First-principles data

crystal  symmetry  system  lab value  method  remark  result
GaBP2  P-4m2, no. 115  -  -  rSCAN  -  effective mass of electrons 0.26 m0
MgCd3Te4  P-4m2, no. 115  at the lattice parameters of MgZn3Te4  -  DFT (PBEsol)  -  calculated direct gap E_g,dir 1.481 eV
NiB4  R-3m, no. 166  biaxial ε_∥ = -1%, (0001) plane  -  PBEsol+DMFT  -  largest lasting magnetic moment of any d shell in the paramagnetic regime 0.000 Bohr magnetons; largest instantaneous d-shell moment m_inst 1.048 Bohr magnetons; m*/m_band 1.060
Ca2HgGe  Fm-3m  -  -  MACE-MPA-0 (machine-learned potential)  -  volume 25.6 Å3/atom
Ni2TaAl3  Cmmm, no. 65  -  -  HSE06 hybrid DFT  -  θ_D from the mean sound velocity 434.6 K
Cu3Si  I4/mmm, no. 139  -  -  HSE12  -  volume 12.0 Å3/atom
KMgAsCl6  P312, no. 149  at the lattice parameters of KMgSbCl6  -  DFT-LDA  -  calculated direct gap E_g,dir 3.467 eV
Ge2Si3  R3m, no. 160  -  -  HSE06 hybrid DFT  -  calculated band gap E_g 1.08 eV
TiRhNiAl  F-43m, no. 216  -  -  r²SCAN+rVV10  -  average DOS within approximately ±0.2 eV of the Fermi level 0.811 states/eV per atom; average Fermi velocity 2.973 10⁵ m/s
MgTe  P3m1, no. 156  -  MgTe (phase not stated): band gap 3.49 eV  DFT (PBEsol)  -  calculated band gap E_g 2.37 eV
SrCd4  I4/mmm, no. 139  -  -  DFT (PBEsol)  -  bulk modulus K 45 GPa
Ge4Sn3C  Pm  -  -  MS-B86bl  -  calculated band gap E_g 0.00 eV
Ni2AuCu  Cmmm, no. 65  -  -  HSE06 hybrid DFT  doubtful  volume 13.7 Å3/atom
Ga4AlBN6  R3, no. 146  +1% strain applied along the [0001] axis  -  PBEsol+D3(BJ)  -  calculated direct gap E_g,dir 2.617 eV
Al2AsSb  C222, no. 21  -  -  HSE06 hybrid DFT  -  calculated band gap E_g 1.74 eV
Y4AsBiSb2  Cmmm, no. 65  -  -  LAK  -  average DOS within approximately ±0.4 eV of the Fermi level 0.138 states/eV per atom